A Lu–Nb defect pair (Lu_Hf–Nb_Hf) in monoclinic HfO2 (charge +1, spin 1/2, about C1 symmetry, nucleus: O with 3 Hf at 2.06 to 2.16 Å, 2.65 Å from the atom with the most spin) was studied in r²SCAN on HSE06 geometries, where its Voronoi spin population of the atom equals 0.092 electrons.
Within LAK ΔSCF on r²SCAN geometries, an O atom (neighbours Zn at 2.06 Å (which has 5 O), In at 2.10 Å (5 O), In at 2.17 Å (6 O), In at 2.19 Å (6 O)) in amorphous oxide with a metal composition of In:Ga:Zn = 10:1:1 (pristine, quenched model 5) (remark: not checked against measurements; a learned potential made the glass) is found to have a ΔE_B(O 1s) with respect to the pristine-film O average of -0.10 eV.
Within hybrid DFT (HSE06), N_O defect near the interface between amorphous Al2O3 and the amorphous InGa3Zn2O8 beneath it (0.7 Å into the amorphous Al2O3 from interface 1, at a site bonded to 3 Al, Fermi level at the VBM of amorphous InGa3Zn2O8, against N2 molecules and O2 molecules) (remark: one site in one model; a lower electronic state wasn't relaxed; includes a wider rearrangement of the stack; its depth differs with its charge; not checked against measurements) is found to have a formation energy (q = +3) of 1.45 eV.
Within RPBE//r²SCAN+rVV10, the reaction O(surface) + 1/2 S2(g) → S(surface) + 1/2 O2(g) on initially bare α-Al2O3(0001), after replacing 7.3 O per nm² by S (1.37 nm² surface cell) (remark: not checked against measurements; a rebuilt layer, which a real surface needn't reach) is found to have an integral reaction energy at this coverage, averaged from zero coverage of 1.91 eV.
a free-standing (100) film of 8 cation layers cut from tetragonal (P42/nmc) Hf0.5Zr0.5O2 (indexed on a 3.6 × 3.6 × 5.2 Å cell, Hf and Zr in alternate planes, with 3 HCl taken up on each face per 37 Å² cell) was studied in r²SCAN+rVV10 (remark: the same calculation in HSE06 missed its lab check; some molecules are loosely bound and turn easily; sensitive to the arrangement of H; the k-mesh can miss a band edge), where its ionization energy (IE) from the bulk VBM to the mean vacuum level of the two faces equals 8.50 eV.
Within LAK on r²SCAN geometries, a Zn atom (with a share of the trapped electrons; neighbours O at 1.98, 2.06 and 2.07 Å; nearest metal Zn at 2.45 Å; 1.9 Å from the defect) at an O vacancy (charge 0; the missing O was bonded to 1 In and 3 Zn; nearest metals Zn at 1.8 Å, Zn at 1.9 Å, In at 2.2 Å, Zn at 2.8 Å and Zn at 3.4 Å) in amorphous indium zinc oxide with an atomic In:Zn ratio of 1:3 (remark: such values missed their lab check; a learned potential made the glass) is found to have a C_Q (e²qQ/h) of ⁶⁷Zn of 44.9 MHz and an asymmetry parameter of the nuclear quadrupole interaction of 0.14.
Within r²SCAN+rVV10, P (space group Cmce) (black phosphorus structure, a < c < b, shear on (010) along [101], other stresses relaxed) is found to have a strain energy at 1.4% shear strain of 0.0 meV per atom, a strain energy at 3.5% shear strain of 0.3 meV per atom, a strain energy at 7% shear strain of 1.4 meV per atom, a strain energy at 10.5% shear strain of 3.4 meV per atom, a strain energy at 12.2% shear strain of 4.8 meV per atom and a strain energy at 14% shear strain of 6.2 meV per atom.
Ni(CH3N(CH2)CH2CH2N(CH3)CH3)Cl2 on Al-terminated Ni2Al3(10-11) was studied in rev-vdW-DF2, where its Ni-N bond length of the adsorbed species equals 2.19 Å and its longest nickel-chlorine bond length in the adsorbate equals 2.57 Å.
Within DFT (r2SCAN), interstitial Al at the C core of the basal 30° Shockley partial in SiC (space group P63mc) (4H polytype, Burgers vector 1/3⟨1-100⟩, line along ⟨11-20⟩, glide plane (0001), core structure: glide set, with its core atoms paired along the line, one defect per 12.3 Å of line) (remark: not checked against measurements) is found to have a core-site defect level (+1/-1) above bulk E_v of 1.52 eV and a (+3/+1) transition level above the bulk valence band maximum for the defect in bulk material of 1.76 eV.
The band of the Si-H stretch of SiH bonded to three Si (2 modes per cell) at the reacting site after the step SnH4(g) → SnH3* + H* (at two bonded surface atoms (bare Si and bare Si)) on otherwise hydrogen-covered silicon (110) face (cell area 1.3 nm²) was studied in DFT (PBEsol) (remark: the product may have lower forms), where its ω_harm (intensity-weighted mean) equals 2087 cm^-1.
a single oxygen vacancy flanked by 2 N that substitute for 2 O, near the interface of amorphous Al2O3 on amorphous SiO2 (distance from interface 1 into the amorphous Al2O3: 1.2 Å) was studied in DFT (r2SCAN) (remark: one site in one model; shallow levels aren't counted; includes a wider rearrangement of the stack), where its q(E_F = E_VBM), a-Al2O3 equals 1 e and its defect charge state with the Fermi level at the conduction band edge of amorphous Al2O3 equals -4 e.
antipolar orthorhombic (Pbca) HfO2 with La on 6.25% of the cation sites and compensating vacancies on 1.56% of the O sites (clamped to the polar phase's (001) plane at -2% biaxial strain, in its own lowest orientation, one quasi-random Hf30La2O63 cell) was studied in HSE06 on r²SCAN+rVV10 geometries (remark: not checked against measurements), where its energy relative to the polar o-phase (Pca2_1) film equals -45.0 meV per formula unit.
Ni incorporated on the Sc sublattice in cubic Sc2O3 (substitutional site 8a, coordination number 6 with O ligands, mean bond length at the site 2.12 Å) was studied in hybrid DFT (HSE06) (remark: this method missed its lab check on levels), where its zero-phonon energy for electron capture at a centre of charge 0 equals 4.21 eV, its relaxation energy for electron capture in charge state 0 equals 1.35 eV, its average phonon energy for electron capture in charge state 0 equals 69 meV, its lower-bound estimate of the Huang–Rhys parameter S for electron trapping in charge state 0 equals 19.5, its classical nonradiative multiphonon (NMP) barrier for electron capture in charge state 0 equals 1.52 eV and its emission peak energy for radiative electron capture in charge state 0 equals 2.86 eV.
Within r²SCAN ΔSCF, an In atom (with a share of the trapped electrons; neighbours O at 2.12, 2.12, 2.17 and 2.45 Å; nearest metal In at 2.90 Å; 1.69 Å from the defect) at an O vacancy with one H 2.8 Å away (charge -1; as H on metal; the missing O was bonded to 4 In; the metals nearest to the vacant site are In at 1.7 Å, In at 2.0 Å, In at 2.2 Å, In at 2.4 Å and Ga at 3.4 Å) in amorphous oxide with a metal composition of In:Ga:Zn = 3:2:1 (remark: not checked against measurements; a learned potential made the glass; it may ionize in a larger cell; metals trap two of the electrons, and in HSE06 such forms are almost never as stable as charge +1; without the cell's charged background, about 0.2 eV higher per unit of positive charge) is found to have a ΔE_B(In 3d) with respect to the pristine-film In average of -0.68 eV.
Within transition-state theory on r²SCAN+rVV10, one N2 molecule in a-TiSi2O6 (at one cell's bottleneck, in a ring of 3 Ti, 4 Si and 7 O atoms, centred 2.21 Å from the nearest atom of the undisturbed glass, closest contact N to O 2.49 Å) (remark: not checked against measurements; a learned potential made the glass; uncertain by an order of magnitude or more; a real film may be far more permeable) is found to have a log10 P at 25 °C for that cell (dilute-gas permeability P in mol/(m·s·Pa)) of -35.9, a log10 P at 200 °C for that cell (dilute-gas permeability P in mol/(m·s·Pa)) of -28.2, a log10 P at 400 °C for that cell (dilute-gas permeability P in mol/(m·s·Pa)) of -24.2 and a log10 P at 900 °C for that cell (dilute-gas permeability P in mol/(m·s·Pa)) of -20.1.
One N2 molecule in amorphous Ta3N5 (at one cell's lowest site, centred 1.84 Å from the nearest atom of the undisturbed glass, closest contact N to N 2.31 Å) was studied in rev-vdW-DF2 on r²SCAN+rVV10 geometries (remark: not checked against measurements; a learned potential made the glass; bonds of the glass change; for the intact gas, which may also react with the glass), where its solution energy (relative to the free gas, negative if bound) equals 1.26 eV.
A surface Ga atom (bonded to 3 O, and to N of the adsorbate; level with the adsorbate-free surface's top heavy atom; Ga-O 1.78 to 1.88 Å, Ga-adsorbate N 2.05 Å) beside reacted SiMe2(NMe2)2 (split into C4H12NSi (on Ga and O) and C2H6N (on Ga)) on bare β-Ga2O3(010) (coverage 0.73 per nm²) was studied in PBEsol ΔSCF on r²SCAN+rVV10 geometries (remark: its lab check passed, but had no case like this; the surface is metastable, as it has a lower form; other products may be lower), where its Ga 2p3/2 core-level shift with respect to the substrate line equals -0.14 eV.
An O atom (bonded to 1 In and 3 Zn at 1.97 to 2.24 Å) in amorphous oxide with a metal composition of In:Ga:Zn = 5:1:3 (pristine, quenched model 5) was studied in HSE06 on r²SCAN geometries (remark: such values missed their lab check; a learned potential made the glass), where its NQCC C_Q for ¹⁷O equals 2.92 MHz.
C substituting for Si close to the interface between SiO2 and 4H-SiC(11-20) (0.6 Å into the amorphous SiO2 from interface 2, at a site bonded to 1 C + 3 O, Fermi level at the VBM of 4H-SiC, against graphite and Si) was studied in hybrid DFT (HSE06) (remark: one site in one model; involves a charge that breaks a bond of the interface's own; its depth differs with its charge; not checked against measurements), where its formation energy (q = -2) equals 10.73 eV.
An As–Fe defect pair (As_N–Fe_Ga) in hexagonal GaN (charge -1, spin 2, about C1 symmetry, nucleus: Ga with 4 N at 1.94 to 1.95 Å, 4.64 Å from the atom with the most spin) was studied in hybrid DFT (HSE06) (remark: the isotropic part lacks core polarization), where its A_iso(⁶⁹Ga) equals 15.4 MHz and its ⁶⁹Ga anisotropic hyperfine parameter b (A∥ = a + 2b) equals 0.99 MHz.
A Fe interstitial in Ta (space group Im-3m) was studied in DFT (r2SCAN), where its QTAIM atomic charge q(Fe) equals -1.24 e, its μ(Fe) equals 0 Bohr magnetons, its relaxation volume equals 16.2 Å³ and its minimum Fe-Ta distance equals 2.18 Å.
the aqueous cleavage of the In-Sb bond of In(OH)2(H2O)-SbH2 (a cluster model of InSb) by water (3 further explicit waters, in pure water, hydrolysis) was studied in ωB97M-V/SMD//B3LYP-D4 (remark: this method missed its lab check; the change with temperature is unreliable; B3LYP-D4 and ωB97M-V disagree, so the saddle may be misplaced; the metal has fewer neighbors than in many solids, so may react far more easily than its film; the metal may hold too few waters; ωB97M-V's barriers on metals are below measured ones), where its Gibbs energy of activation at 80 °C taken as the largest increase from the reactants or any preceding minimum equals 123.6 kJ mol⁻¹, its log10 of the reaction rate per bond in 1/s from the Eyring equation for pure water at 80 °C equals -5.4, its Gibbs energy of activation at 160 °C taken as the largest increase from the reactants or any preceding minimum equals 137.4 kJ mol⁻¹ and its log10 of the reaction rate per bond in 1/s from the Eyring equation for pure water at 160 °C equals -3.6.
Within r²SCAN+rVV10, the reaction O-H* + SiH2Cl2 → O-SiH2Cl* + HCl (first ligand exchange) on hydroxylated bixbyite In2O3 (111) bearing 3.4 bridging OH/nm² (1.78 nm² supercell) is found to have an ε_HOMO of the starting slab relative to the vacuum level of -5.78 eV and an E_LUMO of the slab vs. vacuum (before the step) of -4.04 eV.
A Ga atom (bonded to 4 O at 1.82 to 1.88 Å; 2.7 Å from the defect's centre; 5.8 Å into the amorphous InGaZnO4 from the other interface) at an O vacancy (charge +2; 6.5 Å into the amorphous InGaZnO4 from the interface) in a stack of a-HfO2/a-InGaZnO4 stack was studied in PBEsol ΔSCF on HSE06 geometries (remark: atoms' shifts narrowly missed their lab check; one small model of the interface), where its ΔE_B(Ga 2p) relative to the same atom in the defect-free system equals 0.39 eV, its initial-state part of the defect-induced Ga 2p BE shift (same atom, with vs. without the defect) equals 0.43 eV and its Ga 2p ΔBE, final-state part (with defect minus without, same atom) equals -0.04 eV.
Within PBEsol on r²SCAN geometries, Ir diffusing by the vacancy mechanism in ZrC (space group Fm-3m) (on the C sublattice, in a pair with one C vacancy) (remark: not checked against measurements; activation energies built on it missed their lab check) is found to have a 3D migration barrier of 2.56 eV and a highest saddle-point energy for solute jumps, relative to the most stable solute–vacancy pair of 1.05 eV.
Within harmonic transition-state theory on rev-vdW-DF2, the reaction AlH3(N(CH3)3)* → AlH2(N(CH3)3)* + H* on Rh(111) precovered with 1.3 hfac per nm² (1.57 nm² cell, hfac: hexafluoroacetylacetonate) (remark: this method missed its lab check on clean surfaces' barriers; may be too fast, as any rise to the separated fragments isn't counted) is found to have a log10 of the probability of reaction per impinging gas molecule at 300 °C, provided the layer does not block it of 0.0.
Within rev-vdW-DF2 on r²SCAN+rVV10 geometries, one O2 molecule on free-standing monolayer h-BN with a 13-atom hole (the three rings about one B) whose 9 rim atoms each carry one H (in its physisorption well) is found to have a net spin magnetisation of 2 Bohr magnetons.
Cr incorporated on the La sublattice in hexagonal La2O3 (space group P-3m1) (charge -1, spin 2, about C1 symmetry, nucleus: La with 7 O at 2.34 to 2.77 Å, 4.03 Å from the atom with the most spin) was studied in DD-PBE0 on HSE06 geometries, where its Voronoi spin population of the atom equals 0.004 electrons.
Within DFT-LDA, antipolar orthorhombic (Pbca) HfO2 doped with 6.25 cat.% Ti (Hf30Ti2O64 SQS supercell, one configuration, matched to the polar phase's (001) plane at +2% biaxial strain, own lowest-energy orientation) (remark: not checked against measurements) is found to have a computed energy gap (counting any defect levels) of 2.98 eV.
Ni growth on the Ni(111) surface by thermal ALD with Ni(acac)2/O3/H2 cycles (doses: 10 Pa for 2 s then 100 Pa for 10 s then 100 Pa for 10 s, with 5 s purges, acac: acetylacetonate) was studied in a mean-field microkinetic model on rev-vdW-DF2 (worse than guessing on published processes) (remark: this model missed its lab check; may miss an oxide, with no Hubbard U; the model has no sink for the precursor's carbon, so any that stays limits growth; self-limited growth), where its net areal density of Ni atoms added per cycle at 100 °C equals 0.95 atoms/nm², its net areal density of Ni atoms added per cycle at 200 °C equals 0.96 atoms/nm², its net areal density of Ni atoms added per cycle at 300 °C equals 1.6 atoms/nm² and its net areal density of Ni atoms added per cycle at 400 °C equals 1.6 atoms/nm².
An O atom (neighbours Ga at 1.86 Å (which has 5 O), Ga at 1.87 Å (4 O), Ga at 1.94 Å (4 O)) in amorphous Ga-Zn oxide (Ga:Zn = 2:1) (defect-free, quenched sample 3) was studied in LAK ΔSCF on r²SCAN geometries (remark: not checked against measurements; a learned potential made the glass), where its ΔE_B(O 1s) with respect to the pristine-film O average equals 0.46 eV.
the Si–O bond-breaking reaction of the OH⁻ anion with the zirconium silicate cluster SiF3-OZr(OH)3 in water (extra explicit waters: 3, etchant: 1 M, mechanism: associative) was studied in PBE0-D3(BJ)/SMD//B3LYP-D4 (remark: this method missed its lab check; the metal has fewer neighbors than in many solids, so may react far more easily than its film; the metal may hold too few waters; forms with a further bridge, which can be much lower, were left out), where its Gibbs energy of activation at 25 °C taken as the largest increase from the reactants or any preceding minimum equals 46.2 kJ mol⁻¹ and its log10 k (Eyring, per bond, k in s⁻¹, 25 °C, 1 M etchant) equals 4.7.